Computed values

Formula & System & Functional & Remark & Electric quadrupole coupling constant C_Q of the O-17 nucleus [MHz] \\
\hline
amorphous InGaZnO$_{4}$ with a low mass density of 4.75 g cm⁻³ & O atom (bonded to 1 In and 2 Ga; 2.70 Å from the defect) at an O vacancy (charge 0; the missing O was bonded to 2 Ga and 1 Zn; nearest metals Zn at 1.3 Å, Ga at 1.6 Å, Ga at 1.7 Å, Ga at 3.5 Å and In at 3.8 Å) & LAK on r2SCAN geometries & such values missed their lab check; a learned potential made the glass & 4.60 \\